Calculated properties

[DFT (r2SCAN)] orthorhombic MnGdO3, (121) facet: E_surf = 1.24 J/m2
[DFT (r2SCAN)] Rh2BaB2 (I4/mmm, tetragonal): shear modulus = 55 GPa, Young modulus = 139 GPa
[HSEsol] Zn4MgTe5 (P3m1, trigonal): mean atomic volume = 28.9 Å³/atom
[DFT (r2SCAN)] InTiZrN (P-3m1, trigonal): total magnetic moment per atom = 0.00 Bohr magnetons per atom